{"formula": "GaAl₄P₅", "sg": "Cm", "case": "under biaxial strain of +2% in the (001) plane, other dimensions fixed", "xc": "PBE0@PBE", "calculated energy gap [eV]": 2.83}
{"formula": "GeSiO₄", "sg": "Cmmm", "xc": "PBEsol+U", "V/N [Å3/atom]": 8.6}